{"formula": "CdPbTa2O7", "sg": "#74", "xc": "DFT-HSE06", "mean distance from Cd to its 2 nearest neighbours [Å]": 2.133}
{"formula": "Sr2IrCdIn", "sg": "#8", "xc": "DFT-r2SCAN", "mean distance from Cd to its 2 nearest neighbours [Å]": 2.813, "mean distance from In to its 2 nearest neighbours [Å]": 2.770}
{"formula": "ordered Cd0.875Hg0.125O", "sg": "#65", "xc": "r²SCAN+D3(BJ)", "mean distance from Cd to its 2 nearest neighbours [Å]": 2.343}